DFT results

- W2Co4NiPt in Cmmm: DFT-PBEsol density of states within about 0.4 eV of the Fermi level 0.898 states/eV per atom, energy of mixing from WCo2Pt and WCo2Ni in the P4/mmm structure -3.410 meV/atom
- Ca3La2 in R-3m, no. 166, neutral La_Ca center (next to 12 Ca), cell size N_atoms = 35: OFR2 density of states within about 0.4 eV of the Fermi level 1.428 states/eV per atom
- ScZrZn3, (010) film, around 13 Å in thickness, indices relative to the ordered structure's axes, outermost Sc exchanged for Mg: PBEsol+SOC work function 3.72 eV
- Cd2Hg2STe3 in R3m, no. 160, (11-20) surface, 4.5 Å slab: DFT-HSE06 calculated band gap 2.30 eV